Calculated properties

Na5HCl4 [I4/mmm] was studied in TASK, where its hole mass (harmonic mean over directions) equals 3.753 m_e. Within rVV10, ScSiSe3 [R-3] (remark: doubtful) is found to have a hole mass (harmonic mean over directions) of 2.342 m_e. TiLu$_2$MgO$_6$ [R$\bar{3}$, no. 148] was studied in PBEsol, where its hole mass (harmonic mean over directions) equals 0.966 m_e, its shear modulus (Hill average) equals 76.30 GPa, its Young's modulus (Hill average) equals 189.8 GPa, its elastic constant C11 equals 283.7 GPa and its elastic constant C12 equals 118.1 GPa. A sheet of CrS2 [R3m] (4 layers) was studied in HISS (remark: doubtful), where its hole mass (harmonic mean over directions) equals 0.507 m_e. GaBiO$_3$ [Pnma, no. 62] was studied in r2SCAN, where its hole mass (harmonic mean over directions) equals 1.235 m_e. Al$_2$In$_3$P$_4$As [C2, no. 5] was studied in r2SCAN, where its hole mass (harmonic mean over directions) equals 0.253 m_e. PbInClI$_2$ [Cmcm, no. 63] was studied in PBEsol, where its hole mass (harmonic mean over directions) equals 0.608 m_e. Within PBEsol, ordered Mg$_{0.75}$Zn$_{0.25}$Te [Cm, no. 8] is found to have a hole mass (harmonic mean over directions) of 0.415 m_e and a highest zone-centre vibration of the computed cell of 281.5 cm⁻¹. Zn$_3$S$_2$Te [Imm2, no. 44] was studied in MS1 (remark: doubtful), where its hole mass (harmonic mean over directions) equals 0.502 m_e. A free-standing 2D crystal of ZnPbTe$_2$ [P3m1, no. 156] (2 layers) was studied in TASK, where its hole mass (harmonic mean over directions) equals 0.929 m_e. Nb3VO10 [Pm] was studied in r2SCAN+D3(BJ), where its hole mass (harmonic mean over directions) equals 2.120 m_e. Within r2SCAN+D3(BJ), Hg3In2GaTe3I3 [P31m] is found to have a hole mass (harmonic mean over directions) of 0.343 m_e, a shear modulus (Hill average) of 10.61 GPa, a Young's modulus (Hill average) of 27.04 GPa, an energy of mixing from HgGaTeI and HgInTeI in the P3m1 structure of 0.450 meV/atom and a Poisson's ratio (Hill average) of 0.274. SnGe$_2$N$_4$ [Fd$\bar{3}$m, no. 227] was studied in PBEsol, where its hole mass (harmonic mean over directions) equals 0.907 m_e, its shear modulus (Hill average) equals 123.6 GPa, its Young's modulus (Hill average) equals 309.9 GPa, its elastic constant C11 equals 299.9 GPa, its elastic constant C12 equals 164.6 GPa and its elastic constant C44 equals 184.8 GPa. Within PBEsol, Hf$_2$AgCuK$_2$S$_6$ [Amm2, no. 38] (remark: doubtful) is found to have a hole mass (harmonic mean over directions) of 0.535 m_e. Within r2SCAN, Au$_3$AgC$_4$N$_4$S$_4$ [P1, no. 1] is found to have a hole mass (harmonic mean over directions) of 1.112 m_e and an energy of mixing from AgCNS and AuCNS in the C2/c structure of 1.204 meV/atom. A free-standing 2D crystal of Sn$_2$CaBr$_6$ [C2/m, no. 12] (3 layers) was studied in rVV10 (remark: doubtful), where its hole mass (harmonic mean over directions) equals 1.412 m_e.